formula & symmetry & system & theory & remark & result \\
\hline
(010)-oriented Ag$_{3}$In$_{2}$BiO$_{6}$ surface & C2/m & d$_{slab}$ = 15.3 Å & HSEsol & - & calculated smallest direct gap 2.656 eV \\
Hf$_{2}$ZrS$_{5}$Se & P3m1 & - & r2SCAN+D3(BJ) & - & lattice constant a 3.660 Å; lattice constant c 17.72 Å \\
NbMoRu2 & P4/mmm & Mn substituting for Nb, 1 in 8 & PBE & doubtful: it includes the strain energy of another functional's geometry & substitution energy -0.10 eV \\
TiTaAl$_{4}$ & Amm2 & - & PBE & - & lattice constant a 4.001 Å; lattice constant b 3.928 Å; lattice constant c 12.24 Å; density 5.813 g/cm³; mean distance to the nearest neighbour 2.727 Å; shortest distance between two atoms 2.715 Å \\